Relaxed structures from a DFT study of As on Se's site at the Se core of the 30° Shockley partial in ZnSe (F-43m)

They can include metastable forms and reference structures, such as a clean host or a free molecule. Learned potentials proposed many of the starting structures, and made any amorphous part.

The defect in the dipole's cell (AsSe287Zn288, net moment 1 μB), relaxed in r2SCAN:
576
Lattice="21.4935 -19.6491 0.9503 20.2659 19.6491 -1.1305 0 0 16.0278" pbc="T T T"
Se 11.009 9.379 -0.537
Zn 27.237 10.251 -0.517
Se 27.226 12.665 -0.484
Se 15.69 6.113 -0.378
Zn 24.955 6.971 -0.409
Se 17.988 9.384 -0.375
Se 24.936 9.403 -0.425
Zn 13.333 10.181 -0.437
Zn 20.303 10.211 -0.373
Se 13.358 12.657 -0.433
Zn 15.69 13.46 -0.36
Zn 22.637 13.506 -0.389
Zn 22.721 3.684 -0.266
Se 22.662 6.127 -0.347
Zn 18.002 6.927 -0.343
Se 20.315 12.662 -0.347
Se 22.666 15.95 -0.29
Zn 18.083 16.756 -0.265
Se 25.246 -0.427 -0.069
Zn 20.604 0.405 -0.087
Zn 27.49 0.462 -0.094
Zn 13.695 0.395 -0.047
Se 16.155 -3.693 0.136
Zn 18.443 -2.867 0.078
Zn 25.425 -2.884 0.121
Se 27.866 -6.949 0.249
Se 30.205 -3.629 0.232
Se 13.914 -6.967 0.321
Zn 30.187 -6.134 0.325
Zn 11.512 -2.87 0.265
Zn 9.261 -6.15 0.532
Se 9.232 -3.728 0.58
Zn 32.558 -2.918 0.575
Se 37.235 -3.722 0.664
Zn 4.763 -2.88 0.692
Se 39.692 -0.429 0.813
Se 4.809 -0.398 0.89
Se 32.77 -0.421 0.857
Zn 37.417 0.413 0.861
Zn 9.392 0.298 1.039
Zn 2.551 0.431 0.969
Se 37.582 2.862 1.06
Zn 5.122 3.677 1.2
Zn 33.083 3.794 1.203
Se 33.067 6.208 1.269
Zn 30.743 0.666 1.403
Se 9.817 2.77 1.366
Zn 7.518 6.899 1.4
Se 30.755 3.03 1.452
Se 12.166 6.048 1.535
Zn 28.412 7.025 1.461
Se 28.409 9.443 1.473
Zn 26.089 13.515 1.526
Zn 12.173 3.541 1.588
Se 26.132 6.154 1.591
Zn 14.48 6.885 1.613
Se 14.493 9.361 1.574
Se 21.467 9.394 1.629
Zn 16.814 10.182 1.625
Zn 23.775 10.233 1.582
Se 16.839 12.647 1.644
Se 23.774 12.671 1.612
Se 16.953 2.849 1.723
Se 23.898 2.854 1.746
Zn 19.249 3.669 1.746
Zn 26.159 3.723 1.664
Se 19.186 6.121 1.666
Zn 21.489 6.947 1.654
Zn 19.164 13.474 1.659
Se 19.204 15.932 1.737
Zn 21.535 16.773 1.71
Se 21.783 -0.422 1.932
Se 28.709 -0.412 1.936
Zn 17.142 0.399 1.911
Zn 24.061 0.412 1.917
Se 14.871 -0.427 1.961
Se 24.251 -16.76 2.114
Zn 19.643 -15.946 2.136
Se 19.625 -3.684 2.09
Se 26.639 -3.677 2.146
Zn 14.958 -2.871 2.122
Zn 21.924 -2.872 2.081
Se 19.702 -13.494 2.208
Se 26.661 -13.501 2.228
Zn 22.027 -12.672 2.191
Se 22.042 -10.214 2.21
Zn 17.414 -9.39 2.245
Zn 24.364 -9.409 2.227
Se 17.382 -6.948 2.221
Se 24.355 -6.945 2.19
Zn 26.675 -6.153 2.236
Zn 19.687 -6.133 2.175
Zn 28.962 -2.899 2.192
Zn 15.123 -12.642 2.291
Se 29.019 -10.259 2.317
Se 15.103 -10.211 2.323
Se 31.354 -6.954 2.349
Zn 12.738 -6.14 2.324
Se 12.683 -3.718 2.264
Zn 31.339 -9.446 2.402
Zn 10.453 -9.386 2.475
Se 10.437 -6.963 2.516
Zn 33.691 -6.184 2.515
Se 33.736 -3.702 2.581
Zn 8.107 -2.842 2.611
Zn 36.092 -2.906 2.671
Se 5.809 -3.706 2.751
Zn 40.861 0.417 2.828
Se 8.218 -0.475 2.946
Se 36.237 -0.437 2.851
Zn 6.005 0.382 2.889
Zn 33.994 0.46 2.882
Se 1.378 -0.413 2.96
Zn 36.479 3.716 3.075
Se 6.267 2.849 3.207
Se 34.152 2.887 3.185
Zn 31.911 7.026 3.29
Zn 8.664 3.511 3.385
Se 8.673 6.038 3.407
Zn 29.555 3.824 3.472
Se 29.593 6.229 3.451
Zn 10.989 6.877 3.516
Se 11.005 9.369 3.467
Zn 27.239 10.26 3.485
Se 27.233 12.685 3.522
Se 13.432 2.803 3.63
Se 15.688 6.106 3.626
Zn 24.957 6.977 3.598
Se 17.988 9.382 3.631
Se 24.938 9.413 3.58
Zn 13.328 10.176 3.568
Zn 20.304 10.209 3.634
Se 13.355 12.653 3.573
Zn 15.687 13.458 3.647
Zn 22.635 13.499 3.623
Se 27.335 2.886 3.672
Zn 15.727 3.641 3.701
Zn 22.723 3.687 3.741
Se 22.665 6.131 3.66
Zn 18 6.924 3.661
Se 20.315 12.662 3.659
Se 22.66 15.947 3.707
Zn 18.074 16.758 3.746
Se 20.438 2.853 3.763
Se 11.432 -0.51 3.857
Se 18.321 -0.418 3.931
Se 25.247 -0.427 3.938
Zn 20.603 0.406 3.92
Zn 27.49 0.463 3.913
Zn 13.643 0.331 3.964
Se 20.769 -16.776 4.132
Zn 23.106 -15.946 4.118
Se 16.145 -3.686 4.134
Se 23.118 -3.684 4.098
Zn 18.436 -2.866 4.081
Zn 25.426 -2.885 4.128
Se 23.172 -13.486 4.193
Zn 18.567 -12.665 4.22
Zn 25.506 -12.683 4.224
Se 18.567 -10.217 4.243
Se 25.528 -10.214 4.236
Zn 20.883 -9.401 4.214
Se 20.861 -6.947 4.182
Zn 16.207 -6.127 4.224
Zn 23.173 -6.143 4.185
Se 30.205 -3.628 4.24
Se 16.247 -13.492 4.282
Zn 13.94 -9.39 4.334
Zn 27.859 -9.424 4.302
Se 13.91 -6.961 4.321
Se 27.864 -6.942 4.255
Zn 30.188 -6.132 4.332
Zn 11.551 -2.847 4.312
Se 11.626 -10.201 4.46
Zn 9.279 -6.138 4.543
Se 9.264 -3.725 4.594
Zn 32.558 -2.918 4.583
Se 37.229 -3.724 4.673
Zn 4.719 -2.857 4.766
Se 39.691 -0.428 4.822
Se 4.805 -0.403 4.899
Se 32.771 -0.421 4.864
Zn 37.416 0.414 4.869
Zn 2.54 0.427 4.974
Se 37.583 2.863 5.068
Zn 5.11 3.683 5.193
Zn 33.083 3.795 5.209
Se 33.067 6.209 5.275
Zn 30.743 0.665 5.41
Se 9.9 2.773 5.44
Zn 7.512 6.912 5.375
Se 30.756 3.029 5.459
Se 12.186 6.092 5.54
Zn 28.412 7.029 5.466
Se 28.408 9.449 5.475
Zn 26.094 13.512 5.541
Zn 12.207 3.612 5.585
Se 26.132 6.157 5.597
Zn 14.502 6.905 5.617
Se 14.501 9.376 5.58
Se 21.469 9.398 5.636
Zn 16.822 10.19 5.632
Zn 23.777 10.235 5.592
Se 23.779 12.676 5.621
Se 16.95 2.852 5.726
Zn 26.16 3.725 5.67
Se 19.186 6.123 5.673
Zn 21.489 6.95 5.662
Se 16.843 12.653 5.651
Zn 19.168 13.477 5.667
Se 19.209 15.934 5.742
Zn 21.538 16.776 5.721
Zn 10.282 0.29 5.771
Se 23.899 2.856 5.753
Zn 19.247 3.671 5.751
Se 21.784 -0.421 5.938
Se 28.709 -0.412 5.942
Zn 17.143 0.403 5.921
Zn 24.062 0.413 5.923
Se 14.877 -0.428 5.974
Se 24.246 -16.765 6.119
Zn 19.644 -15.946 6.144
Se 19.624 -3.682 6.093
Zn 14.979 -2.868 6.144
Zn 21.924 -2.872 6.086
Se 19.703 -13.494 6.217
Se 26.656 -13.497 6.229
Zn 22.028 -12.672 6.2
Se 22.042 -10.214 6.218
Zn 24.365 -9.41 6.236
Se 17.381 -6.947 6.225
Se 24.354 -6.945 6.198
Zn 26.675 -6.154 6.246
Zn 19.686 -6.132 6.181
Se 26.639 -3.678 6.154
Zn 28.961 -2.899 6.199
Zn 15.123 -12.64 6.297
Se 29.018 -10.252 6.315
Se 15.102 -10.209 6.328
Zn 17.413 -9.389 6.251
Zn 12.749 -6.153 6.34
Se 12.713 -3.732 6.284
Zn 31.341 -9.448 6.406
Se 31.355 -6.956 6.355
Zn 10.458 -9.393 6.481
Se 10.446 -6.972 6.52
Zn 33.691 -6.185 6.522
Se 33.736 -3.702 6.59
Zn 8.16 -2.861 6.634
Se 5.844 -3.701 6.745
Zn 36.091 -2.906 6.681
Zn 40.859 0.417 6.837
Se 8.213 -0.437 6.883
Se 36.236 -0.437 6.859
Zn 5.98 0.448 6.891
Zn 33.994 0.461 6.89
Se 1.378 -0.413 6.971
Zn 36.478 3.717 7.083
Se 6.277 2.888 7.2
Se 34.151 2.887 7.192
Zn 31.911 7.025 7.297
Zn 8.672 3.63 7.369
Se 8.667 6.109 7.4
Zn 29.555 3.823 7.477
Se 29.593 6.228 7.454
Zn 11.002 6.889 7.53
Se 11.009 9.379 7.477
Zn 27.241 10.26 7.492
Se 27.239 12.685 7.53
Se 13.447 2.834 7.634
Se 15.692 6.115 7.635
Zn 24.957 6.978 7.605
Se 17.991 9.387 7.639
Se 24.939 9.414 7.588
Zn 13.333 10.181 7.577
Zn 20.306 10.212 7.643
Se 13.358 12.657 7.581
Zn 22.64 13.5 7.639
Se 27.335 2.886 7.678
Zn 15.75 3.654 7.713
Zn 22.723 3.688 7.747
Se 22.666 6.133 7.667
Zn 18.004 6.929 7.67
Se 20.319 12.665 7.666
Zn 15.691 13.46 7.656
Se 22.672 15.949 7.709
Se 20.438 2.855 7.768
Zn 18.083 16.757 7.756
Se 11.458 -0.464 7.934
Se 18.328 -0.417 7.938
Se 25.246 -0.426 7.945
Zn 20.607 0.408 7.927
Zn 27.49 0.463 7.92
Zn 13.698 0.396 7.968
Se 20.771 -16.776 8.14
Zn 23.109 -15.949 8.129
Se 16.162 -3.692 8.147
Se 23.116 -3.683 8.105
Zn 18.448 -2.865 8.091
Zn 25.424 -2.884 8.135
Se 23.175 -13.489 8.2
Zn 18.565 -12.664 8.227
Zn 25.511 -12.687 8.234
Se 25.53 -10.218 8.245
Zn 20.881 -9.4 8.22
Se 20.859 -6.946 8.189
Zn 16.212 -6.131 8.232
Zn 23.171 -6.142 8.192
Se 30.204 -3.629 8.246
Se 16.246 -13.491 8.289
Se 18.565 -10.216 8.251
Zn 13.942 -9.395 8.343
Zn 27.863 -9.435 8.313
Se 13.917 -6.967 8.336
Se 27.865 -6.949 8.263
Zn 30.187 -6.134 8.339
Zn 11.547 -2.869 8.285
Se 11.627 -10.202 8.47
Zn 9.29 -6.156 8.546
Se 9.28 -3.738 8.604
Zn 32.557 -2.918 8.59
Se 37.236 -3.722 8.681
Zn 4.731 -2.851 8.759
Se 39.692 -0.429 8.83
Se 4.82 -0.4 8.892
Se 32.77 -0.42 8.871
Zn 37.416 0.414 8.877
Zn 9.397 0.294 9.035
Zn 2.55 0.425 8.984
Se 37.582 2.863 9.074
Zn 5.124 3.678 9.213
Zn 33.083 3.795 9.217
Se 33.066 6.209 9.284
Zn 30.742 0.667 9.417
Se 9.819 2.767 9.377
Zn 7.519 6.899 9.412
Se 30.754 3.031 9.466
Se 12.167 6.049 9.548
Zn 28.413 7.025 9.47
Se 28.412 9.443 9.478
Zn 12.174 3.542 9.598
Se 26.132 6.155 9.603
Zn 14.481 6.886 9.626
Se 14.495 9.363 9.587
Se 21.469 9.396 9.644
Zn 16.816 10.183 9.64
Zn 23.777 10.233 9.602
Se 23.778 12.672 9.632
Zn 26.097 13.504 9.563
Se 16.956 2.852 9.737
Zn 26.16 3.724 9.677
Se 19.188 6.123 9.68
Zn 21.491 6.949 9.67
Se 16.843 12.649 9.658
Zn 19.17 13.475 9.677
Se 19.222 15.933 9.75
Zn 21.558 16.77 9.739
Se 23.898 2.855 9.759
Zn 19.251 3.671 9.76
Se 21.784 -0.421 9.947
Se 28.708 -0.412 9.949
Zn 17.146 0.402 9.926
Zn 24.062 0.413 9.931
Se 14.879 -0.426 9.974
Se 24.256 -16.767 10.127
Se 19.626 -3.682 10.105
Zn 14.977 -2.87 10.141
Zn 21.925 -2.872 10.096
Zn 19.643 -15.946 10.151
Se 19.702 -13.494 10.223
Se 26.661 -13.502 10.241
Zn 22.027 -12.672 10.205
Se 22.041 -10.214 10.224
Zn 24.364 -9.409 10.241
Se 17.382 -6.947 10.237
Se 24.354 -6.945 10.204
Zn 26.674 -6.153 10.25
Zn 19.686 -6.132 10.189
Se 26.638 -3.677 10.16
Zn 28.961 -2.899 10.206
Zn 15.123 -12.641 10.306
Se 29.019 -10.26 10.33
Se 15.102 -10.21 10.338
Zn 17.413 -9.389 10.26
Zn 12.744 -6.137 10.342
Se 12.709 -3.716 10.283
Zn 31.339 -9.445 10.415
Se 31.355 -6.954 10.363
Zn 10.458 -9.388 10.49
Se 10.445 -6.968 10.535
Zn 33.691 -6.184 10.529
Se 33.736 -3.701 10.596
Zn 8.14 -2.853 10.625
Se 5.837 -3.714 10.733
Zn 36.092 -2.906 10.687
Zn 40.865 0.415 10.843
Se 8.231 -0.482 10.948
Se 36.235 -0.437 10.865
Zn 6.021 0.383 10.913
Zn 33.993 0.461 10.897
Se 1.386 -0.416 10.976
Zn 36.478 3.716 11.09
Se 6.273 2.85 11.217
Se 34.151 2.887 11.199
Zn 31.909 7.027 11.305
Zn 8.671 3.515 11.395
Se 8.675 6.04 11.419
Zn 29.554 3.825 11.485
Se 29.591 6.23 11.462
Zn 10.991 6.879 11.529
Se 11.006 9.37 11.481
Zn 27.242 10.254 11.494
Se 27.234 12.666 11.542
Se 13.432 2.806 11.642
Se 15.688 6.107 11.639
Zn 24.956 6.974 11.611
Se 17.989 9.384 11.645
Se 24.939 9.406 11.595
Zn 13.33 10.177 11.581
Se 13.357 12.655 11.587
Se 27.335 2.886 11.685
Zn 15.728 3.642 11.713
Se 22.664 6.128 11.674
Zn 18 6.925 11.675
Zn 20.305 10.211 11.65
Se 20.322 12.664 11.674
Zn 15.69 13.459 11.661
Zn 22.647 13.501 11.657
Se 22.703 15.95 11.723
Se 20.437 2.852 11.777
Zn 22.722 3.685 11.755
Zn 18.084 16.756 11.76
Se 11.431 -0.506 11.882
Se 18.321 -0.418 11.947
Zn 20.603 0.406 11.935
Zn 27.49 0.463 11.927
Se 25.247 -0.427 11.952
Zn 13.647 0.337 11.969
Se 20.772 -16.778 12.146
Zn 23.11 -15.949 12.132
Se 23.118 -3.684 12.113
Zn 18.441 -2.866 12.099
Zn 25.426 -2.885 12.142
Se 23.173 -13.488 12.205
Zn 18.566 -12.665 12.234
Zn 25.507 -12.684 12.239
Se 25.529 -10.215 12.25
Zn 20.882 -9.401 12.227
Se 20.86 -6.947 12.196
Zn 16.207 -6.127 12.241
Zn 23.173 -6.143 12.199
Se 16.152 -3.686 12.156
Se 16.246 -13.492 12.297
Se 18.567 -10.217 12.258
Zn 27.859 -9.424 12.316
Se 13.911 -6.96 12.341
Se 27.864 -6.942 12.268
Zn 30.188 -6.132 12.346
Se 30.205 -3.628 12.253
Zn 11.564 -2.848 12.317
Zn 13.938 -9.389 12.35
Se 11.624 -10.201 12.478
Zn 9.265 -6.14 12.557
Se 9.289 -3.728 12.605
Zn 32.557 -2.917 12.597
Se 37.236 -3.723 12.686
Zn 4.802 -2.849 12.795
Se 39.693 -0.429 12.835
Se 4.815 -0.385 12.905
Se 32.77 -0.42 12.878
Zn 37.417 0.413 12.882
Zn 2.542 0.429 12.996
Se 37.584 2.862 13.081
Zn 5.115 3.679 13.209
Zn 33.082 3.796 13.224
Se 33.065 6.21 13.291
Zn 30.742 0.667 13.425
Zn 7.513 6.912 13.389
Se 9.903 2.785 13.452
Se 30.754 3.031 13.473
Zn 28.411 7.027 13.48
Se 28.406 9.444 13.49
Zn 12.21 3.618 13.599
Se 12.187 6.097 13.554
Se 26.131 6.153 13.611
Zn 14.504 6.907 13.631
Se 14.502 9.378 13.594
Zn 16.823 10.191 13.645
Zn 23.769 10.225 13.606
Se 23.778 12.652 13.64
Zn 26.082 13.583 13.558
Se 16.946 2.849 13.74
Zn 26.159 3.722 13.684
Se 19.181 6.118 13.686
Zn 21.484 6.942 13.675
Se 21.461 9.386 13.651
Se 16.844 12.654 13.664
Zn 19.171 13.477 13.682
Zn 21.561 16.767 13.737
Zn 10.282 0.306 13.79
Se 23.898 2.853 13.767
Zn 19.244 3.666 13.765
Se 19.221 15.935 13.752
Zn 17.139 0.401 13.935
Zn 24.062 0.411 13.937
Se 14.868 -0.43 13.986
Se 21.783 -0.422 13.953
Se 28.708 -0.412 13.957
Se 24.248 -16.763 14.134
Se 19.625 -3.684 14.111
Zn 21.925 -2.873 14.102
Zn 19.645 -15.947 14.158
Se 19.703 -13.495 14.23
Se 26.658 -13.499 14.242
Zn 22.028 -12.673 14.213
Se 22.042 -10.215 14.231
Zn 24.365 -9.411 14.249
Se 17.381 -6.948 14.241
Se 24.355 -6.945 14.212
Zn 19.686 -6.133 14.196
Se 26.639 -3.678 14.168
Zn 14.974 -2.87 14.16
Zn 28.961 -2.899 14.214
Zn 15.122 -12.64 14.311
Se 29.018 -10.252 14.328
Se 15.101 -10.209 14.343
Zn 17.412 -9.39 14.265
Zn 26.675 -6.154 14.26
Se 12.706 -3.73 14.305
Zn 31.341 -9.448 14.42
Se 31.355 -6.956 14.369
Zn 12.739 -6.152 14.356
Zn 10.451 -9.389 14.498
Se 10.437 -6.969 14.54
Zn 33.692 -6.185 14.536
Se 33.737 -3.702 14.602
Zn 8.09 -2.849 14.598
Zn 36.093 -2.907 14.692
As 5.845 -3.705 14.772
Zn 40.864 0.415 14.849
Se 8.226 -0.427 14.896
Se 36.236 -0.438 14.871
Zn 5.976 0.44 14.928
Zn 33.994 0.461 14.903
Se 1.381 -0.416 14.984
Zn 36.478 3.716 15.096
Se 6.278 2.889 15.218
Se 34.152 2.887 15.205
Zn 31.908 7.027 15.312
Zn 8.669 3.631 15.384
Se 8.667 6.11 15.415
Zn 29.554 3.824 15.493
Se 29.591 6.229 15.471
Zn 11.002 6.89 15.544
Se 13.443 2.833 15.649
Se 27.334 2.885 15.693
Zn 15.747 3.652 15.728
Se 20.435 2.851 15.782
Se 11.447 -0.463 15.956
Se 18.323 -0.42 15.951
Zn 23.109 -15.945 16.143
Se 23.117 -3.684 16.12
Se 20.772 -16.777 16.154
Se 23.175 -13.486 16.213
Zn 18.566 -12.665 16.24
Zn 25.513 -12.688 16.247
Zn 20.882 -9.401 16.234
Se 20.86 -6.947 16.203
Zn 16.209 -6.133 16.247
Zn 23.172 -6.142 16.206
Se 16.246 -13.492 16.303
Se 18.566 -10.217 16.264
Se 25.531 -10.218 16.258
Zn 27.863 -9.435 16.327
Zn 13.939 -9.396 16.358
Se 11.624 -10.201 16.485
